Simulation summary

vdW-DF run on C49 HfSi₂ (Cmcm), (001) surface plane, film thickness 7.3 Å (remark: doubtful) finished: electronic density of states near the Fermi level (within about 0.2 eV) = 0.353 states/eV per atom
PBE run on tetragonal Ni₂YSi₂ (I4/mmm), (100) surface plane, film thickness 3.9 Å finished: electronic density of states near the Fermi level (within about 0.2 eV) = 0.703 states/eV per atom
PBEsol run on tetragonal CuRuWTi (P4mm) finished: electronic density of states near the Fermi level (within about 0.2 eV) = 0.704 states/eV per atom, average Fermi velocity = 3.271 10⁵ m/s
r²SCAN run on ordered TiSi₀.₅Ge₀.₅, film, in (100) orientation,, ≈7-Å-thick layer, indices in the ordered crystal's lattice basis finished: electronic density of states near the Fermi level (within about 0.2 eV) = 0.612 states/eV per atom
LDA run on tetragonal Co₂CaAs₂ (I4/mmm), (101) surface plane, film thickness 3.7 Å finished: electronic density of states near the Fermi level (within about 0.2 eV) = 0.792 states/eV per atom, largest on-site spin moment = 0.000 Bohr magnetons, spin polarisation near the Fermi level = -10.12 %
PBE run on tetragonal ordered W₀.₅Mo₀.₅Si₂ (P4/mmm), (101) surface plane, film thickness 8.9 Å finished: electronic density of states near the Fermi level (within about 0.2 eV) = 0.454 states/eV per atom
optB86b-vdW run on tetragonal WGeSi (I4mm), (100) surface plane, film thickness 6.5 Å finished: electronic density of states near the Fermi level (within about 0.2 eV) = 0.745 states/eV per atom
PBEsol run on ScYN₂, film, in (100) orientation,, ~8 Å thick ({110} of the parent cubic lattice), outermost Y replaced by In finished: electronic density of states near the Fermi level (within about 0.2 eV) = 0.208 states/eV per atom
PBE run on In₂Pt, film, in (111) orientation,, ≈15 Å thick, In → Al substitution at the outermost In sites finished: electronic density of states near the Fermi level (within about 0.2 eV) = 0.406 states/eV per atom
PBE run on tetragonal ordered TiGa₀.₅Al₀.₅ (P4/mmm), (110) surface plane, film thickness 6.0 Å finished: electronic density of states near the Fermi level (within about 0.2 eV) = 1.252 states/eV per atom
r²SCAN run on orthorhombic NiPdCoSi₆ (Imm2), (100) surface plane, film thickness 7.7 Å (remark: doubtful) finished: electronic density of states near the Fermi level (within about 0.2 eV) = 0.203 states/eV per atom
PBEsol run on L10 PtNi, (110) surface plane, film thickness 17.1 Å finished: electronic density of states near the Fermi level (within about 0.2 eV) = 1.539 states/eV per atom, spin polarisation near the Fermi level = -49.55 %, largest on-site spin moment = 0.842 Bohr magnetons
PBE run on anti-ThCr2Si2-type BiLa₂O₂, (100) surface plane, film thickness 4.1 Å finished: electronic density of states near the Fermi level (within about 0.2 eV) = 0.434 states/eV per atom
PBEsol run on tetragonal MoZrTe₈ (P422) finished: electronic density of states near the Fermi level (within about 0.2 eV) = 0.282 states/eV per atom
PBE run on rhombohedral HfTiCN (R3m), (112̄0) surface plane, film thickness 6.3 Å (remark: doubtful) finished: electronic density of states near the Fermi level (within about 0.2 eV) = 0.432 states/eV per atom
PBEsol run on orthorhombic FeTe₂, (001) surface plane, film thickness 9.6 Å (remark: doubtful) finished: electronic density of states near the Fermi level (within about 0.2 eV) = 0.860 states/eV per atom